Calculated properties

| Crystal | Symmetry | System | Theory | Lowest ω_opt(Γ) (< 0 if imaginary) [cm-1] |
|---|---|---|---|---|
| YSc2In2N5 | Imm2 | -0.8% biaxial strain in the (001) plane | PBEsol | 102.1 |
| S4SnTi | P-3m1, no. 164 | +1.6% (0001) biaxial strain, out-of-plane dimension fixed | PBE+D3(BJ) | 31.60 |
| ScAlO3 | R3c | at 2.5 GPa | PBEsol | 238.7 |
| ordered AlP0.75As0.25 | R3m, no. 160 | - | PBEsol | 67.26 |